Relaxed structures from a DFT study of Ba on Ga's site in Ga3AlAs4 (P-43m)

They can include metastable forms and reference structures, such as a clean host or a free molecule. Learned potentials proposed many of the starting structures, and made any amorphous part.

A periodic cell (Al12As48BaGa35, charge +1), relaxed in r2SCAN:
96
Lattice="5.6712 11.3425 5.6712 5.6712 5.6712 -11.3425 -5.6712 11.3425 -5.6712" pbc="T T T"
As 1.408 18.453 -15.566
Ga 0.003 14.178 -14.163
Ga 2.841 22.661 -14.124
As 4.219 12.802 -12.786
As 1.451 15.604 -12.788
As 4.252 18.434 -12.757
Ga 2.818 19.887 -11.385
Ga 2.832 14.21 -11.335
Al 5.665 17.024 -11.345
Al 5.669 22.692 -11.342
Al 0.131 16.896 -11.206
As 3.854 10.474 -10.467
As 1.316 12.854 -9.948
As -1.44 15.561 -9.873
As 4.26 15.607 -9.916
As 7.077 18.425 -9.918
As 1.46 18.452 -9.896
As 4.232 21.278 -9.946
Ga 5.606 19.831 -8.557
Ba 4.67 8.506 -8.512
Ga -2.831 11.336 -8.484
Ga 2.747 11.514 -8.52
Ga 5.679 14.196 -8.503
Ga 2.85 17.012 -8.478
Ga 0.005 19.844 -8.491
Ga 2.819 22.687 -8.519
Ga -0.039 14.187 -8.426
As 6.981 21.3 -7.171
As 1.467 9.904 -7.109
As 7.074 9.908 -7.115
As -1.412 12.734 -7.056
As 4.281 12.763 -7.079
As 1.418 15.602 -7.067
As 7.104 15.603 -7.074
As 4.266 18.43 -7.061
As 1.418 21.273 -7.081
As 4.229 24.11 -7.095
As 3.857 6.552 -6.538
Ga 8.408 19.868 -5.833
Ga -2.833 8.525 -5.672
Al 0.042 11.343 -5.668
Al 5.747 11.328 -5.686
Al -5.589 11.359 -5.651
Ga 2.845 14.183 -5.666
Ga 8.519 14.179 -5.658
Al 5.698 17.017 -5.658
Ga 2.829 19.848 -5.666
Al 5.627 22.698 -5.673
Ga -2.826 14.129 -5.612
Al -0.003 17.009 -5.649
Ga 2.819 25.496 -5.649
Ga 2.746 8.497 -5.503
As -1.407 9.946 -4.274
As 4.28 9.931 -4.251
As 1.414 18.43 -4.251
As 1.323 7.064 -4.152
As 1.432 12.765 -4.244
As 7.074 12.782 -4.239
As -1.414 15.597 -4.238
As 4.259 15.61 -4.25
As 9.952 15.609 -4.249
As 7.135 18.452 -4.221
As 4.251 21.268 -4.248
Ga -2.827 11.388 -2.884
Ga -0.001 2.845 -2.831
Ga 2.841 5.674 -2.8
Ga -0.041 8.574 -2.815
Ga 2.826 11.328 -2.833
Ga 5.602 14.132 -2.836
Ga -0.001 14.181 -2.825
Ga 8.412 16.846 -2.804
Ga 2.827 17.016 -2.833
Ga 0.002 19.846 -2.836
Ga 5.66 19.85 -2.831
As 1.454 4.219 -1.407
As 4.263 7.093 -1.4
As 1.414 9.928 -1.4
As 4.223 12.729 -1.396
As 6.981 15.511 -1.369
As 1.417 15.601 -1.408
As -1.407 18.444 -1.411
As 4.249 18.434 -1.413
As 1.412 21.253 -1.429
Al 0.137 5.8 -0.114
Ga 2.85 8.522 0.013
Al 5.673 11.341 0.008
Ga 2.816 14.172 0.006
Al 5.631 17.017 0.021
As 4.263 9.936 1.427
As 7.084 12.745 1.442
As 4.233 15.587 1.43
As 1.412 18.447 1.408
As 1.456 7.109 1.451
Ga 2.839 11.348 2.839
Ga 2.816 17.025 2.816
As 4.276 12.756 4.268

A periodic cell (Al12As48BaGa35, atomic moments summing to 0.6 μB), relaxed in r2SCAN:
96
Lattice="5.6712 11.3425 5.6712 5.6712 5.6712 -11.3425 -5.6712 11.3425 -5.6712" pbc="T T T"
Ga 0.003 14.188 -14.17
Ga 2.855 22.68 -14.138
As 1.445 15.608 -12.783
Ga 2.825 19.887 -11.382
Ga 2.831 14.198 -11.337
Al 0.082 16.904 -11.228
As 3.811 10.474 -10.47
As 4.235 21.283 -9.955
As 1.318 12.858 -9.932
As -1.427 15.557 -9.856
As 4.259 15.608 -9.924
As 1.446 18.448 -9.919
As 7.078 18.431 -9.925
Ga 5.612 19.846 -8.564
Ba 4.777 8.51 -8.514
Ga -2.827 11.344 -8.498
Ga 2.745 11.497 -8.526
Ga 5.68 14.19 -8.514
Ga 2.845 17.018 -8.493
Ga 0.002 19.846 -8.508
Ga 2.828 22.693 -8.52
Ga -0.046 14.188 -8.431
As 6.987 21.29 -7.177
As 1.461 9.911 -7.111
As 7.109 9.944 -7.102
As -1.404 12.731 -7.063
As 4.278 12.763 -7.086
As 1.421 15.604 -7.076
As 7.099 15.604 -7.082
As 4.266 18.432 -7.076
As 1.418 21.275 -7.091
As 4.239 24.116 -7.094
As 3.804 6.544 -6.539
Ga 8.41 19.873 -5.819
Ga 2.829 2.831 -5.652
Al -0.023 5.678 -5.657
Ga -2.833 8.524 -5.682
Al 0.037 11.34 -5.678
Al 5.749 11.341 -5.686
Al -5.593 11.353 -5.671
Ga 2.846 14.184 -5.672
Ga 8.523 14.187 -5.664
Al -0.001 17.013 -5.667
Al 5.697 17.022 -5.664
Ga 2.834 19.85 -5.675
Al 5.648 22.702 -5.677
Ga -2.824 14.139 -5.646
Ga 2.74 8.494 -5.527
As -1.405 9.95 -4.289
As 4.276 9.934 -4.269
As -4.229 12.758 -4.264
As 1.429 12.764 -4.256
As -1.415 15.603 -4.255
As 4.263 15.608 -4.258
As 9.948 15.62 -4.256
As 1.417 18.431 -4.264
As 4.256 21.273 -4.258
As 1.319 7.088 -4.158
As 7.08 12.789 -4.241
As 7.128 18.453 -4.235
Ga -2.823 11.371 -2.888
Ga 0.007 19.852 -2.852
Ga 0 2.85 -2.832
Ga -2.842 5.69 -2.843
Ga 2.831 5.679 -2.82
Ga -0.054 8.58 -2.827
Ga 2.827 11.326 -2.842
Ga 5.607 14.133 -2.832
Ga -0.001 14.185 -2.839
Ga 8.407 16.867 -2.813
Ga 2.833 17.017 -2.842
Ga 5.663 19.852 -2.836
As -1.433 7.158 -1.458
As 1.442 4.238 -1.41
As 4.257 7.097 -1.412
As 1.411 9.934 -1.414
As 4.219 12.73 -1.405
As -1.416 12.765 -1.425
As 6.984 15.515 -1.388
As 1.418 15.605 -1.417
As 4.251 18.433 -1.419
As -1.395 18.454 -1.418
As 1.417 21.256 -1.446
Al 0.085 5.791 -0.109
Ga 2.842 8.523 0.002
Al 5.675 11.347 0
Al -0.003 11.354 -0.009
Ga 2.822 14.179 0.004
Al 0.005 17.028 -0.003
As 1.449 7.101 1.433
As 4.261 9.94 1.414
As 7.085 12.756 1.43
As 4.24 15.598 1.423
As 1.42 18.451 1.41
Ga 2.84 11.35 2.836
As 4.272 12.76 4.262

A periodic cell (Al12As48BaGa35, charge +2, atomic moments summing to 0.5 μB), relaxed in r2SCAN:
96
Lattice="5.6712 11.3425 5.6712 5.6712 5.6712 -11.3425 -5.6712 11.3425 -5.6712" pbc="T T T"
As 1.394 18.436 -15.579
Ga -0.01 14.212 -14.185
As 1.408 15.608 -12.761
As 2.237 21.647 -11.927
Ga 2.814 14.186 -11.352
Al -0.086 16.969 -11.364
Ga 2.833 19.387 -11.343
As 3.785 10.256 -10.412
As 4.027 21.512 -10.132
As 1.369 12.797 -9.939
As 4.266 15.537 -9.91
As -1.451 15.58 -9.903
As 7.102 12.648 -9.835
As 1.348 18.283 -9.836
Ga 5.606 19.73 -8.572
Ga 2.838 5.697 -8.481
Ga -2.82 11.386 -8.515
Ga 2.736 11.382 -8.487
Ga 5.694 14.143 -8.482
Ga -0.033 14.196 -8.492
Ga 2.832 16.901 -8.463
Ga 0.004 19.845 -8.471
Ga 2.77 22.822 -8.435
Ba 5.828 9.46 -8.302
As 6.922 21.31 -7.255
As 4.261 7.071 -7.099
As 1.421 9.886 -7.076
As 4.349 12.648 -7.064
As -1.387 12.76 -7.089
As 7.073 15.617 -7.098
As 4.191 18.422 -7.11
As 1.406 21.299 -7.088
As 4.249 24.164 -7.062
As 1.435 15.51 -7.04
Ga 8.309 19.77 -5.863
Al -0.018 5.717 -5.653
Ga 2.849 8.418 -5.677
Al 0.011 11.33 -5.681
Ga -2.849 14.097 -5.658
Ga 8.527 14.277 -5.654
Al 0.028 16.982 -5.654
Al 5.647 17.02 -5.686
Ga 2.823 19.88 -5.677
Al 5.626 22.697 -5.682
Ga 2.868 14.092 -5.635
Al 5.758 11.448 -5.376
As -1.406 9.914 -4.285
As 4.216 15.622 -4.276
As 7.053 18.424 -4.263
As 1.408 18.46 -4.274
As 4.243 21.283 -4.26
As 1.404 7.093 -4.222
As 4.264 9.884 -4.244
As 1.426 12.707 -4.228
As -1.402 15.553 -4.247
As 9.94 15.66 -4.245
As 7.088 12.986 -4.119
Ga 0.002 8.528 -2.86
Ga -2.873 11.3 -2.921
Ga 2.817 17.045 -2.858
Ga 5.653 19.857 -2.852
Ga 0.077 19.985 -2.9
Ga 2.822 5.665 -2.823
Ga 2.847 11.306 -2.806
Ga 0.032 14.172 -2.828
Ga 5.6 14.316 -2.752
Ga -2.554 17.111 -2.758
As -1.451 7.133 -1.462
As -1.334 12.612 -1.486
As 1.425 4.221 -1.412
As 4.277 7.039 -1.402
As 1.452 9.842 -1.395
As 4.231 12.785 -1.424
As 1.409 15.626 -1.425
As 7.066 15.666 -1.381
As 4.242 18.439 -1.434
As -1.291 18.645 -1.42
As 1.442 21.338 -1.431
Al 0.018 5.726 -0.113
Al 0.049 17.133 -0.063
Al 0.023 0.047 0.004
Ga 2.86 8.42 0.033
Al 0.035 11.239 0.001
Al 5.648 11.376 -0.015
Ga 2.821 14.205 -0.016
Ga 8.458 14.208 0.015
Ga 2.839 19.878 -0.041
As 4.231 9.946 1.374
As 1.397 12.749 1.357
As 7.066 12.767 1.416
As 4.24 15.61 1.401
As 1.426 18.485 1.409
Ga 2.823 11.339 2.815
Ga 5.649 14.195 2.819
Ga 2.82 17.028 2.783
As 4.236 12.761 4.219

A periodic cell (Al12As48BaGa35, charge -1), relaxed in r2SCAN:
96
Lattice="5.6712 11.3425 5.6712 5.6712 5.6712 -11.3425 -5.6712 11.3425 -5.6712" pbc="T T T"
As 4.227 12.79 -12.773
As 1.382 15.644 -12.785
As 4.192 18.457 -12.803
As 2.113 22.032 -12.057
Al -0.005 11.362 -11.357
Ga 2.807 14.207 -11.377
Al 5.624 17.051 -11.365
Al 5.642 22.73 -11.356
Ga 2.871 8.536 -11.31
Al 5.595 11.343 -11.349
Al -0.11 16.985 -11.334
Ga 2.96 19.903 -11.204
As 1.411 12.787 -9.96
As 7.054 12.771 -9.957
As 1.371 18.453 -9.973
As 4.256 9.937 -9.927
As -1.434 15.569 -9.878
As 4.231 15.615 -9.95
As 7.058 18.438 -9.932
As 4.366 21.296 -9.804
Ga 2.831 11.339 -8.579
Ga -2.814 11.371 -8.536
Ga 0.034 14.179 -8.53
Ga 5.653 14.193 -8.521
Ga 2.81 17.039 -8.54
Ga 2.82 22.732 -8.511
Ga 8.489 22.702 -8.51
Ga 5.652 25.549 -8.529
Ga 5.738 19.858 -8.431
Ba 6.262 8.63 -8.01
As -1.352 12.762 -7.15
As 1.413 9.936 -7.115
As 4.229 12.765 -7.113
As 1.411 15.619 -7.106
As 7.068 15.609 -7.1
As 4.245 18.434 -7.109
As 9.9 18.437 -7.111
As 1.401 21.293 -7.106
As 4.245 24.134 -7.088
As 4.021 6.93 -6.981
As 7.122 21.284 -7.048
Ga -2.809 14.141 -5.777
Ga 2.817 2.855 -5.665
Ga 2.753 8.472 -5.658
Al 0.002 11.34 -5.697
Ga 2.827 14.193 -5.685
Ga 8.496 14.19 -5.679
Al -0.033 17.017 -5.703
Al 5.649 17.022 -5.68
Ga 2.83 19.858 -5.706
Al -0.034 5.706 -5.649
Al 5.654 11.474 -5.583
As -4.122 12.562 -4.55
As -1.372 9.893 -4.277
As 4.225 9.932 -4.297
As 1.391 12.779 -4.274
As -1.46 15.596 -4.289
As 4.234 15.612 -4.255
As 9.902 15.62 -4.275
As 1.407 18.426 -4.315
As 7.07 18.437 -4.277
As 4.249 21.276 -4.286
As 1.364 7.095 -4.203
As 7.039 12.889 -4.156
Ga 5.65 8.536 -2.857
Ga -2.836 11.3 -2.945
Ga 2.807 11.35 -2.863
Ga -0.028 14.204 -2.852
Ga 2.809 17.031 -2.862
Ga 0.067 19.907 -2.917
Ga 5.661 19.855 -2.853
Ga 2.807 5.67 -2.833
Ga -0.015 8.509 -2.812
Ga 5.607 14.238 -2.753
Ga 8.415 16.965 -2.843
As -1.327 18.563 -1.471
As 1.451 21.266 -1.496
As 1.384 4.265 -1.418
As 4.229 7.11 -1.435
As 1.385 9.961 -1.421
As 4.196 12.764 -1.417
As 1.382 15.628 -1.429
As 7.023 15.61 -1.367
As 4.236 18.437 -1.437
Ga 2.806 8.53 -0.016
Al 5.647 11.365 -0.023
Ga 2.789 14.194 -0.007
Ga 2.83 19.865 -0.024
As 4.243 9.945 1.384
As 7.068 12.768 1.405
As 4.22 15.608 1.406
As 1.407 18.456 1.403
Ga 2.915 5.802 2.808
Ga 2.819 11.346 2.814
Ga 5.647 14.19 2.823
Al 5.654 11.28 5.564

A periodic cell (Al6As24BaGa17, charge -1), relaxed in r2SCAN with forces of up to 0.16 eV/Å left:
48
Lattice="-5.6712 -5.6712 5.6712 -5.6712 5.6712 5.6712 -5.6712 0 -11.3425" pbc="T T T"
As -7.77 0.684 -6.424
Ga -8.549 -2.917 -5.621
Al -5.66 -0.131 -5.583
Ga -8.656 2.796 -5.557
As -9.962 -4.308 -4.248
As -7.062 -1.546 -4.167
As -10.026 1.408 -4.141
Ga -2.849 -0.041 -2.876
Ga -8.423 0.024 -2.845
Ga -11.412 2.832 -2.766
Ba -11.934 -2.892 -2.311
As -7.013 1.454 -1.452
As -4.243 -1.434 -1.416
As -12.786 1.38 -1.403
As -9.915 4.243 -1.434
As -9.7 -1.236 -1.28
Ga -8.442 -2.811 0.004
Al -16.951 -0.024 -0.033
Al -5.64 0.004 -0.015
Al -11.255 0.055 0.023
Ga -8.489 2.821 -0.035
As -12.733 -1.443 1.346
As -9.907 -4.261 1.373
As -7.021 -1.434 1.428
As -4.213 1.432 1.378
As -7.076 4.258 1.361
As -9.897 1.466 1.46
Ga -5.713 -2.913 2.837
Ga -11.321 -2.828 2.766
Ga -2.919 -0.13 2.795
Ga -14.187 -0.025 2.751
Ga -8.45 0.009 2.795
Ga -5.656 2.858 2.759
Ga -11.338 2.771 2.924
As -9.937 -1.4 4.144
As -7.113 -4.326 4.226
As -4.314 -1.551 4.23
As -7.037 1.469 4.173
As -12.78 1.353 4.256
Ga -8.538 -2.812 5.542
Al -11.326 -0.022 5.624
Al -5.618 0.048 5.568
Ga -8.472 2.826 5.641
As -7.222 -1.224 6.758
As -9.961 1.442 7.035
As -7.064 4.242 7.064
Ga -8.509 0.038 8.381
As -9.886 -1.441 9.846

A periodic cell (Al12As48BaGa35, charge -1), relaxed in r2SCAN with forces of up to 0.11 eV/Å left:
96
Lattice="5.6712 11.3425 5.6712 5.6712 5.6712 -11.3425 -5.6712 11.3425 -5.6712" pbc="T T T"
Ga -0.016 14.19 -14.158
As 1.396 15.639 -12.761
As 4.235 18.44 -12.764
As 4.185 12.781 -12.721
Ga 2.824 8.559 -11.364
Al 5.649 11.38 -11.359
Al -0.014 11.35 -11.332
Ga 2.788 14.202 -11.316
Al 5.655 17.033 -11.342
Ga 2.863 19.924 -11.344
Al 5.677 22.694 -11.331
Al -0.044 16.88 -11.197
As 4.184 10.042 -10.045
As 1.407 18.451 -9.961
As 1.367 12.791 -9.912
As 4.247 15.606 -9.925
As 7.068 18.426 -9.905
As 4.278 21.28 -9.891
As 7.08 24.111 -9.907
As -1.434 15.477 -9.781
Ga 2.828 11.375 -8.573
Ga 0.001 8.499 -8.491
Ga -2.824 11.333 -8.49
Ga 5.667 14.178 -8.502
Ga 2.82 17.021 -8.52
Ga 8.507 17.015 -8.494
Ga 5.656 19.847 -8.489
Ga 2.829 22.694 -8.497
Ga 8.486 22.681 -8.488
Ga -0.005 14.109 -8.413
Ba 5.246 8.115 -8.012
As 1.443 9.925 -7.099
As 4.256 12.749 -7.091
As 1.42 15.595 -7.086
As 7.083 15.599 -7.078
As 4.243 18.419 -7.079
As 9.918 18.423 -7.066
As 1.407 21.264 -7.087
As 7.044 21.27 -7.094
As 4.238 24.11 -7.068
As 7.245 10.105 -7.019
As -1.398 12.704 -7.045
As 3.473 6.316 -6.319
Ga -2.831 8.5 -5.659
Al -5.615 11.333 -5.696
Al 5.739 11.386 -5.663
Ga -2.806 14.17 -5.688
Ga 2.843 14.177 -5.68
Ga 8.515 14.191 -5.658
Al 0.006 17.013 -5.679
Al 5.671 17.011 -5.654
Ga 2.833 19.848 -5.669
Al -0.003 5.662 -5.634
Al 0.019 11.305 -5.648
Ga 2.699 8.484 -5.536
As -4.162 12.707 -4.372
As 4.268 9.928 -4.284
As 1.418 12.76 -4.257
As -1.404 15.61 -4.261
As 1.422 18.418 -4.261
As 7.097 18.441 -4.251
As -1.399 9.9 -4.24
As 7.081 12.797 -4.213
As 4.248 15.584 -4.246
As 9.937 15.625 -4.248
As 4.257 21.261 -4.249
As 1.285 7.101 -4.106
Ga -2.828 11.351 -2.897
Ga -0.012 2.828 -2.81
Ga 2.806 5.662 -2.811
Ga 5.659 8.501 -2.843
Ga 2.804 11.306 -2.848
Ga 5.578 14.103 -2.807
Ga -0.005 14.179 -2.833
Ga 8.373 16.887 -2.819
Ga 2.839 17.007 -2.828
Ga -2.766 17.083 -2.836
Ga 0.031 19.855 -2.849
Ga -0.093 8.519 -2.738
As 1.404 4.252 -1.392
As 4.245 7.091 -1.412
As 1.39 9.928 -1.397
As 4.189 12.694 -1.394
As 6.954 15.48 -1.398
As 1.414 15.595 -1.407
As 4.259 18.417 -1.4
As -1.367 18.479 -1.407
As 1.434 21.241 -1.436
Ga 2.827 8.516 0.007
Al 5.662 11.327 0.012
Ga 2.816 14.164 0.02
Ga 8.477 14.164 0.036
As 1.418 7.098 1.416
As 4.252 9.921 1.427
As 7.07 12.735 1.444
As 4.235 15.587 1.437

A periodic cell (Al12As48BaGa35, atomic moments summing to 0.6 μB), relaxed in r2SCAN:
96
Lattice="5.6712 11.3425 5.6712 5.6712 5.6712 -11.3425 -5.6712 11.3425 -5.6712" pbc="T T T"
Ga 2.831 11.341 -14.169
Ga 0.001 14.183 -14.168
As 1.427 15.619 -12.776
As 4.226 12.761 -12.731
As 1.97 21.831 -12.321
Ga 2.875 8.534 -11.329
Al 0.014 11.342 -11.329
Al 5.637 11.327 -11.338
Ga 2.818 14.181 -11.331
Ga 2.988 19.873 -11.255
Al -0.017 16.867 -11.242
As 1.406 18.449 -9.969
As 4.278 9.922 -9.941
As 1.401 12.78 -9.913
As 4.267 15.598 -9.943
As 7.084 18.429 -9.915
As -1.437 15.516 -9.822
As 4.349 21.294 -9.836
Ga 2.86 11.33 -8.586
Ga -2.804 11.355 -8.508
Ga 5.689 14.183 -8.507
Ga 2.851 17.015 -8.538
Ga 2.852 22.703 -8.482
Ga 0.015 14.138 -8.446
Ga 5.725 19.842 -8.449
Ba 5.709 8.488 -7.624
As 1.431 9.928 -7.117
As -1.388 12.733 -7.065
As 4.26 12.756 -7.111
As 1.437 15.613 -7.105
As 7.1 15.604 -7.093
As 4.255 18.426 -7.097
As 9.935 18.427 -7.077
As 1.423 21.273 -7.095
As 7.107 21.274 -7.061
As 4.269 24.115 -7.063
As 3.735 6.552 -6.656
Ga -2.821 8.513 -5.666
Al 0.02 11.313 -5.665
Al -5.621 11.352 -5.68
Ga -2.836 14.137 -5.68
Ga 2.847 14.181 -5.686
Ga 8.533 14.187 -5.68
Al 0.022 17.019 -5.687
Al 5.664 17 -5.678
Ga 2.847 19.847 -5.679
Al -0.018 5.676 -5.64
Ga 2.695 8.483 -5.587
Al 5.706 11.492 -5.582
As 4.273 9.916 -4.308
As -4.25 12.766 -4.3
As 1.416 12.772 -4.276
As -1.394 15.59 -4.293
As 4.247 15.597 -4.251
As 9.948 15.604 -4.271
As 1.429 18.438 -4.27
As 7.074 18.441 -4.286
As 4.261 21.267 -4.26
As -1.391 9.911 -4.244
As 7.104 12.859 -4.161
As 1.334 7.084 -4.149
Ga 2.819 11.331 -2.87
Ga -2.842 11.36 -2.918
Ga 8.376 16.891 -2.915
Ga -2.698 17.141 -2.933
Ga 0.076 19.908 -2.854
Ga 0.001 2.829 -2.823
Ga 2.827 5.664 -2.801
Ga -0.053 8.513 -2.766
Ga 5.677 8.513 -2.843
Ga 0.012 14.192 -2.837
Ga 5.598 14.175 -2.774
Ga 2.84 17.022 -2.838
Ga 5.67 19.838 -2.837
As 1.412 4.25 -1.401
As 4.266 7.1 -1.422
As 1.42 9.936 -1.424
As 4.213 12.719 -1.409
As -1.415 12.761 -1.44
As 7.007 15.55 -1.383
As 1.427 15.605 -1.417
As 4.259 18.43 -1.409
As -1.32 18.515 -1.44
As 1.463 21.29 -1.427
Ga 2.846 8.522 -0.008
Al 5.672 11.336 -0.002
Al 0.007 11.354 -0.008
Ga 2.825 14.166 0.011
Ga 8.494 14.167 0.017
Al 0.021 17.032 -0.002
As 1.411 7.106 1.382
As 4.265 9.932 1.414
As 7.081 12.749 1.421
As 4.243 15.588 1.427
As 1.425 18.447 1.422
Ga 2.854 11.348 2.838

A periodic cell (Al6As24BaGa17, charge +2, net moment 1 μB), relaxed in HSE06:
48
Lattice="-5.6712 -5.6712 5.6712 -5.6712 5.6712 5.6712 -5.6712 0 -11.3425" pbc="T T T"
Ga -8.497 -0.074 -8.501
As -7.089 1.297 -7.128
As -9.912 4.168 -7.063
Ga -8.572 -3.018 -5.677
Al -5.773 -0.112 -5.699
Ga -8.506 2.631 -5.708
Al -11.31 5.622 -5.669
As -7.171 -1.518 -4.256
As -10.016 -4.294 -4.232
As -4.356 1.241 -4.198
As -9.935 1.302 -4.152
Ga -5.728 -2.759 -2.756
Ga -2.857 -0.107 -2.821
Ga -8.26 0.074 -2.775
Ga -11.346 2.814 -2.841
Ba -11.214 -1.943 -2.571
As -12.671 1.324 -1.423
As -6.965 1.584 -1.438
As -9.939 4.237 -1.446
As -4.278 -1.422 -1.349
As -9.101 -1.064 -0.581
Ga -8.546 -3.347 -0.041
Al -5.635 0.105 -0.044
Ga -8.508 2.876 -0.033
Al -11.279 0.109 0.246
As -7.315 -1.214 1.196
As -12.778 -1.489 1.303
As -7.086 4.245 1.396
As -4.241 1.386 1.455
As -9.918 1.599 1.529
Ga -11.3 -2.757 2.722
Ga -14.233 -0.076 2.71
Ga -5.728 -2.956 2.822
Ga -5.648 2.867 2.783
Ga -8.534 0.123 2.874
As -12.696 1.247 4.144
As -7.121 -4.341 4.228
As -4.301 -1.503 4.192
As -9.901 -1.415 4.171
As -7.051 1.482 4.231
Ga -8.606 -2.964 5.562
Al -11.322 -0.085 5.641
Al -5.615 0.035 5.566
Ga -8.494 2.834 5.681
As -7.524 -1.074 6.63
As -9.971 1.416 7.029
As -7.082 4.218 7.079
Ga -8.623 0.037 8.561

A periodic cell (Al6As24BaGa17, net moment 1 μB), relaxed in HSE06:
48
Lattice="-5.6712 -5.6712 5.6712 -5.6712 5.6712 5.6712 -5.6712 0 -11.3425" pbc="T T T"
As -7.494 0.874 -6.558
Al -11.228 0.118 -5.781
Ga -8.489 -2.898 -5.597
Al -5.56 -0.128 -5.546
Ga -8.579 2.822 -5.54
As -12.69 4.261 -4.269
As -9.901 -4.285 -4.216
As -7.052 -1.489 -4.166
As -9.955 1.406 -4.142
Ba -12.225 -2.786 -2.82
Ga -8.452 -0.022 -2.77
Ga -2.808 -0.016 -2.837
Ga -11.365 2.843 -2.775
As -15.529 -1.452 -1.472
As -9.867 -1.405 -1.4
As -4.217 -1.418 -1.405
As -12.73 1.404 -1.376
As -7.017 1.428 -1.408
As -9.876 4.238 -1.425
Ga -8.478 -2.797 -0.012
Al -16.882 -0.005 0
Al -11.226 0.003 0.004
Al -5.607 0.011 0.007
Ga -8.468 2.823 -0.01
As -9.866 -4.25 1.42
As -12.709 -1.422 1.38
As -7.066 -1.377 1.41
As -4.17 1.434 1.427
As -9.903 1.463 1.444
As -7.06 4.286 1.37
Ga -11.34 -2.854 2.779
Ga -5.743 -2.817 2.838
Ga -2.88 -0.148 2.835
Ga -14.143 -0.012 2.8
Ga -8.472 0.039 2.813
Ga -5.642 2.889 2.75
Ga -11.327 2.796 2.915
As -9.956 -1.396 4.156
As -7.024 1.5 4.17
As -7.046 -4.3 4.261
As -4.276 -1.519 4.278
As -12.756 1.388 4.28
Ga -8.556 -2.838 5.521
Al -11.306 0.013 5.653
Ga -8.449 2.851 5.66
As -7.524 -0.856 6.527
As -9.974 1.517 7.071
Ga -8.577 0.159 8.506

A periodic cell (Al6As24BaGa17, charge -1), relaxed in HSE06:
48
Lattice="-5.6712 -5.6712 5.6712 -5.6712 5.6712 5.6712 -5.6712 0 -11.3425" pbc="T T T"
Ga -8.497 -0.084 -8.41
As -9.868 4.177 -7.131
As -9.938 -1.485 -6.99
As -7.101 1.251 -6.982
Ga -8.5 2.708 -5.662
Al -11.244 5.593 -5.683
Ga -8.452 -2.942 -5.623
Al -5.657 -0.082 -5.624
As -9.803 -4.434 -4.292
As -4.21 1.359 -4.259
As -7.075 -1.465 -4.192
As -9.937 1.368 -4.196
As -12.733 4.252 -4.241
Ba -11.668 -2.34 -3.181
Ga -5.652 -2.818 -2.766
Ga -8.441 -0.002 -2.755
Ga -2.791 -0.019 -2.823
Ga -11.323 2.827 -2.83
As -4.215 -1.404 -1.379
As -12.688 1.384 -1.415
As -7.001 1.442 -1.418
As -9.896 4.229 -1.412
As -9.72 -1.311 -1.19
Al -5.634 0.006 0.025
Ga -8.473 2.819 -0.013
Ga -8.417 -2.868 0.068
Al -11.26 0.017 0.07
As -12.733 -1.483 1.359
As -4.19 1.373 1.449
As -7.057 4.296 1.351
As -7.068 -1.377 1.463
As -9.914 1.485 1.47
Ga -11.322 -2.861 2.747
Ga -5.628 2.893 2.719
Ga -14.098 -0.083 2.831
Ga -8.502 0.038 2.846
Ga -5.718 -2.771 2.901
As -7.04 1.543 4.144
As -9.967 -1.446 4.152
As -7.035 -4.299 4.287
As -12.721 1.389 4.265
Ga -8.571 -2.881 5.579
Al -5.68 0.115 5.574
Al -11.265 0.016 5.652
Ga -8.474 2.831 5.69
As -7.808 -0.716 6.376
As -10.002 1.531 7.133
Ga -8.589 0.108 8.531

A periodic cell (Al6As24BaGa17, charge +3), relaxed in HSE06 with forces of up to 0.11 eV/Å left:
48
Lattice="-5.6712 -5.6712 5.6712 -5.6712 5.6712 5.6712 -5.6712 0 -11.3425" pbc="T T T"
Ga -8.468 -0.098 -8.41
As -7.014 1.346 -7.147
As -9.834 4.163 -7.054
Ga -8.559 -3.065 -5.664
Al -5.762 -0.096 -5.695
Ga -8.446 2.603 -5.678
Al -11.251 5.578 -5.645
As -7.172 -1.51 -4.282
As -9.993 -4.319 -4.199
As -4.291 1.234 -4.193
As -9.986 1.289 -4.183
As -12.749 4.232 -4.237
Ga -5.731 -2.742 -2.781
Ba -11.342 -1.849 -2.834
Ga -2.834 -0.158 -2.836
Ga -8.284 0.075 -2.809
Ga -11.339 2.819 -2.836
As -12.692 1.287 -1.49
As -4.281 -1.422 -1.365
As -6.974 1.555 -1.397
As -9.93 4.235 -1.432
As -9.181 -1.081 -0.672
Ga -8.55 -3.329 -0.083
Al -5.677 0.031 -0.035
Ga -8.511 2.876 -0.021
Al -11.294 0.085 0.187
As -7.41 -1.231 1.164
As -12.705 -1.49 1.385
As -7.057 4.246 1.367
As -9.959 1.594 1.49
As -4.328 1.256 1.551
Ga -14.213 -0.092 2.741
Ga -11.254 -2.86 2.783
Ga -8.504 0.217 2.834
Ga -5.6 2.931 2.78
Ga -5.741 -2.873 2.896
As -12.684 1.264 4.123
As -7.051 -4.435 4.194
As -7.05 1.597 4.176
As -4.305 -1.491 4.287
As -9.607 -1.231 4.501
Al -5.72 0.086 5.484
Al -11.338 0.03 5.705
Ga -8.497 2.878 5.689
Ga -8.463 -3.332 5.761
As -7.835 -1.082 6.345
As -10.03 1.55 7.064
Ga -8.724 0.073 8.482
